DFT results

1. diamond-cubic Ge (space group Fd-3m), substitutional N impurity paired with a substitutional Sn impurity, net spin 0 μB at charge +1 and 1 μB at charge 0: DD-r²SCAN (remark: depends on the cell's size; such values missed their lab check) emission bandwidth at 0 K for electron capture by a center of charge +1 0.05 eV, emission linewidth at 0 K for hole capture by the 0 charge state 0.06 eV
2. 2H-AlN, Sc substituting for Al paired with a missing Al atom, net spin 2 μB at charge -1 and 1 μB at charge -2: HISS (remark: such values missed their lab check) emission bandwidth at 0 K for electron capture by a center of charge -1 0.59 eV, emission linewidth at 0 K for hole capture by the -2 charge state 0.58 eV
3. baddeleyite (O$_{2}$Zr), C substituting for O, on the O site with 3 Zr neighbours at a mean 2.09 Å, net spin 2 μB at charge +2 and 1 μB at charge +1, in a metastable form at charge +1: HISS (remark: one charge is never the lowest (negative U); the spin is unsure; such values missed their lab check) emission bandwidth at 0 K for electron capture by a center of charge +2 0.56 eV
4. m-HfO$_{2}$, C substituting for O paired with a missing O atom, on the O site with 4 Hf neighbours at a mean 2.20 Å and the O site with 3 Hf neighbours at a mean 2.08 Å, net spin 1 μB at charge +1 and 0 μB at charge 0: r2SCAN (remark: one charge is never the lowest (negative U); the host also self-traps holes; such values missed their lab check) emission linewidth at 0 K for hole capture by the 0 charge state 0.46 eV
5. diamond cubic Si, substitutional Au impurity paired with a substitutional N impurity, net spin 1 μB at charge +1 and 2 μB at charge 0: r2SCAN (remark: the spin is unsure; such values missed their lab check) emission bandwidth at 0 K for electron capture by a center of charge +1 0.10 eV
6. wurtzite GaN (space group P63mc), Be on Ga's site next to a vacancy of Ga, net spin 2 μB at charge -2 and 1 μB at charge -3: DD-r²SCAN (remark: the pair isn't bound at some charges; such values missed their lab check) emission bandwidth at 0 K for electron capture by a center of charge -2 0.43 eV, emission linewidth at 0 K for hole capture by the -3 charge state 0.38 eV
7. 4H-CSi (space group P6$_{3}$mc), N substituting for C paired with a missing Si atom, on the hexagonal site of C and the quasi-cubic site of Si, net spin 2 μB at charge -1 and 1 μB at charge -2: HISS (remark: such values missed their lab check) emission bandwidth at 0 K for electron capture by a center of charge -1 0.42 eV, emission linewidth at 0 K for hole capture by the -2 charge state 0.40 eV
8. α-Al2O3 (space group R-3c), Y on Al's site next to a vacancy of O, net spin 1 μB at charge +3 and 0 μB at charge +2: DD-r²SCAN (remark: such values missed their lab check) emission bandwidth at 0 K for electron capture by a center of charge +3 0.82 eV
9. HfZrO4 (space group Pc), C on O's site, on the O site with 2 Hf + 2 Zr neighbours at a mean 2.19 Å, net spin 1 μB at charge -1 and 0 μB at charge -2: HISS (remark: one charge is never the lowest (negative U); such values missed their lab check) emission bandwidth at 0 K for electron capture by a center of charge -1 0.52 eV
10. rutile O$_{2}$Ti, Mo substituting for Ti, net spin 0 μB at charge +2 and 1 μB at charge +1: r2SCAN (remark: depends on the cell's size; the host also self-traps holes; such values missed their lab check) emission linewidth at 0 K for hole capture by the +1 charge state 0.47 eV
11. alpha-quartz SiO2 (space group P3221), B on Si's site next to interstitial Cu, net spin 1 μB at charge -1 and 0 μB at charge -2, in a metastable form at charge -2: DD-r²SCAN (remark: one charge is never the lowest (negative U); such values missed their lab check) emission linewidth at 0 K for hole capture by the -2 charge state 0.68 eV
12. zinc-blende GaAs (space group F-43m), Sn on Ga's site next to a vacancy of Ga, net spin 2 μB at charge 0 and 1 μB at charge -1: r2SCAN (remark: depends on the cell's size; such values missed their lab check) emission linewidth at 0 K for hole capture by the -1 charge state 0.08 eV